{"compound": "ZrO2 in the tetragonal P42/nmc phase with 12.5% lanthanum and 12.5% niobium substitution on the cation sublattice", "system": "0 GPa, Zr24La4Nb4O64 quasirandom supercell, single configuration", "method": "HSE06 on r2SCAN+rVV10 geometries", "remark": "the same calculation in r2SCAN+rVV10 missed its lab check; the polar phase is strongly distorted", "energy above the polar orthorhombic phase (Pca2_1) [meV per formula unit]": -33.6}
{"compound": "substrate-free Hf0.5Zr0.5O2 film 8 cation layers thick, cut parallel to the (011) plane of the monoclinic P21/c crystal", "system": "cations ordered in alternating Hf and Zr planes, 1 H2O per surface, in-plane cell area 38 Å²", "method": "r2SCAN+rVV10", "remark": "not checked against measurements", "average bond length of 3-fold coordinated surface O [Å]": 2.11, "mean Bader charge q_B of μ_3-O at the surface [e]": -1.31, "mean OH–cation bond distance for surface OH with 1 cation neighbour [Å]": 1.96, "mean Bader charge q_B of surface OH ligands bound to 1 metal centre [e]": -0.67, "avg. M–OH bond length (surface OH, bound to 2 cations) [Å]": 2.20, "average Bader charge per surface OH group with 2 cation neighbors [e]": -0.69}